Simulation summary

Within r2SCAN meta-GGA, the Mn-O pair (Mn on Ru's site and interstitial O) in hexagonal ruthenium (Ru) (P6_3/mmc) (96-site supercell, 1.77 Å apart, sharing no host neighbours, O beside 3 Ru) (remark: not checked against measurements; the functionals find different magnetic states) is found to have an E_bind (> 0 attractive, < 0 repulsive) of 0.908 eV.